DFT results

| Compound | Space group | System | Theory | Mean atomic volume [Å^3/atom] |
|---|---|---|---|---|
| CaZrC4 | P-1 | biaxial ε∥ = +1.2%, (001) plane | GGA-PBE | 13.4 |